DFT results

orthorhombic CsNaMoO4·2H2O (P212121), (001) face, Na-terminated, with O beneath, from the bulk band edges
functional: r²SCAN
EA: 1.43 eV